{"compound": "Ga vacancy near the Si3N4 interface on both polar faces of Al0.25Ga0.75N", "system": "distance into Al0.25Ga0.75N from interface 1 of 5.8 Å, interface 1 being the metal-polar (0001) face of Al0.25Ga0.75N against Si3N4, neighbours 4 N", "method": "DFT-HSE06", "remark": "one site in one model; a metastable level; a broken-symmetry spin state; this method missed its lab check", "(+1/0) charge transition level above the VBM of Al0.25Ga0.75N [eV]": 0.97, "(+1/0) charge transition level below the CBM of Al0.25Ga0.75N [eV]": 2.75, "thermodynamic transition level ε(+1/0) relative to the valence band maximum of amorphous Si3N4 [eV]": 0.14, "thermodynamic transition level (+1/0), energy below the conduction band minimum of amorphous Si3N4 [eV]": 4.30}